Simulation summary

Q: What does rev-vdW-DF2//r²SCAN+rVV10 give for the reaction GeCl4 → GeCl3* + Cl* on amorphous SiO2 after drying, with exposed, strained Si and a free OH coverage of 1.4 per nm² (1.45 nm² periodic slab model) (remark: not checked against measurements; one patch of a glass that a learned potential made; the slab has a lower form)?
A: The ΔEr for forming the adsorbed products from the non-interacting reactants is -0.83 eV.